Simulation summary

Task: estimate the HSEsol result for the (11-20) face of InAl$_3$P$_3$Sb [R3m, #160] (4.1 Å thin film).
Answer: conduction band minimum below the vacuum level 3.52 eV

Task: estimate the DFT-LDA result for the (11-20) face of Mg$_2$PbF$_6$ [P-31m, #162] (10.6 Å thin film).
Answer: conduction band minimum below the vacuum level 2.74 eV

Task: estimate the HISS+SOC result for the (11-20) surface of Cd3S2Te [P3m1] (8.5 Å film).
Answer: conduction band minimum below the vacuum level 3.80 eV

Q: What does HSEsol+SOC give for a (11-20)-cut slab of MgLa$_2$HfO$_6$ (thickness ~11 Å, S replacing the outermost O atoms)?
A: The conduction band minimum below the vacuum level is 3.59 eV.

Task: estimate the r²SCAN result for the (100) face of Cs$_2$CdGeTe$_4$ [I-42m, #121] (4.5 Å thin film).
Answer: conduction band minimum below the vacuum level 3.49 eV

Q: What does HSE06+D3 give for a sheet of SrCdAsI [R-3m] (2 layers)?
A: The conduction band minimum below the vacuum level is 4.48 eV.

Task: estimate the HSE06+D3 result for a sheet of TiP2S6 [R3] (1 layer).
Answer: conduction band minimum below the vacuum level 4.65 eV

Task: estimate the HSEsol result for the (001) surface of K2HgCl4 [C2/m] (13.8 Å film).
Answer: conduction band minimum below the vacuum level 2.82 eV

Task: estimate the r2SCAN+rVV10 result for a sheet of CdAlCl4 [P-1] (1 layer).
Answer: conduction band minimum below the vacuum level 3.26 eV

Q: What does HSE give for the (10-10) face of caesium calcium iodide [R-3c, #167] (10.0 Å thin film)?
A: The conduction band minimum below the vacuum level is 1.97 eV.

Q: What does r2SCAN+D3(BJ) give for the (100) face of BeZn$_3$Te$_4$ [I-42m, #121] (8.9 Å thin film)?
A: The conduction band minimum below the vacuum level is 4.50 eV.

Q: What does r2SCAN+D3(BJ) give for an isolated sheet of SrMg$_2$I$_6$ [C2/m, #12] (layer count 2)?
A: The conduction band minimum below the vacuum level is 2.70 eV.

Task: estimate the DFT-LDA result for the (010) face of CsRbAuP [Ama2, #40] (19.0 Å thin film).
Answer: conduction band minimum below the vacuum level 0.81 eV

Q: What does HSE give for the (010) surface of BeCdSe2 [Pmc21] (13.9 Å film)?
A: The conduction band minimum below the vacuum level is 3.28 eV.

Q: What does HSEsol give for a (001) film of EuVO4 (about 11 Å thick)?
A: The conduction band minimum below the vacuum level is 5.55 eV.

Q: What does r2SCAN+D3(BJ) give for an isolated sheet of ZrTiSnS$_6$ [R3, #146] (layer count 2) (remark: doubtful: the cells may differ in a second way, such as a distortion that only some of them made, so their differences needn't come from the stated change)?
A: The conduction band minimum below the vacuum level is 5.92 eV.

Q: What does HSE give for the (010) face of InGaP$_2$ [Cm, #8] (8.0 Å thin film)?
A: The conduction band minimum below the vacuum level is 3.78 eV.

Q: What does GGA-PBEsol give for the (100) surface of AgCd2AlO4 [I-42m] (5.1 Å film)?
A: The conduction band minimum below the vacuum level is 5.57 eV.

Task: estimate the MGGAC result for the (101) face of InGaTe$_2$ [I4/mcm, #140] (7.8 Å thin film).
Answer: conduction band minimum below the vacuum level 3.96 eV

Q: What does r2SCAN+D3(BJ) give for the (11-20) surface of AlBAs2 [R3m] (9.2 Å film)?
A: The conduction band minimum below the vacuum level is 4.46 eV.

Q: What does TPSS give for the (101) face of Ra$_2$TeH$_2$ [I4/mmm, #139] (12.7 Å thin film)?
A: The conduction band minimum below the vacuum level is 0.77 eV.

Task: estimate the r²SCAN result for the (100) face of Mg$_3$ZnO$_4$ [P4/nmm, #129] (4.5 Å thin film).
Answer: conduction band minimum below the vacuum level 3.32 eV

Q: What does r2SCAN+D3(BJ)-ATM give for the (11-20) face of MgCdSeTe [R3m, #160] (4.4 Å thin film)?
A: The conduction band minimum below the vacuum level is 3.15 eV.

Q: What does r²SCAN give for the (10-10) face of Rb$_2$CdSnCl$_6$ [R-3, #148] (4.4 Å thin film)?
A: The conduction band minimum below the vacuum level is 2.21 eV.

Q: What does HSE give for the (010) face of Ga$_3$BNAs$_3$ [Cm, #8] (7.3 Å thin film)?
A: The conduction band minimum below the vacuum level is 3.72 eV.

Task: estimate the GGA-PBEsol result for the (110) face of Pb$_2$SSe [I4$_1$/amd, #141] (8.5 Å thin film).
Answer: conduction band minimum below the vacuum level 3.54 eV

As measured, Ta2O5 (phase not stated) has an electron affinity of 3.3 eV.
Task: estimate the WC result for the (110) face of B-ditantalum pentoxide (9.1 Å thin film).
Answer: conduction band minimum below the vacuum level 3.52 eV

Q: What does HSE give for the (101) face of scheelite-type yttrium vanadate [I4$_1$/a, #88] (13.7 Å thin film)?
A: The conduction band minimum below the vacuum level is 2.26 eV.

Task: estimate the HSE12s result for the (010) face of HgZnS$_2$ [Pna2$_1$, #33] (11.9 Å thin film).
Answer: conduction band minimum below the vacuum level 4.16 eV

Task: estimate the HSE result for the (11-20) face of Ba$_2$AuP [R-3m, #166] (13.9 Å thin film).
Answer: conduction band minimum below the vacuum level 2.44 eV

Q: What does DFT-LDA give for the (11-20) face of Zr$_2$N$_2$Te [P6$_3$/mmc, #194] (3.7 Å thin film)?
A: The conduction band minimum below the vacuum level is 4.77 eV.

Q: What does HSE give for the (11-20) face of MgHg$_3$Te$_4$ [R3m, #160] (11.5 Å thin film)?
A: The conduction band minimum below the vacuum level is 4.13 eV.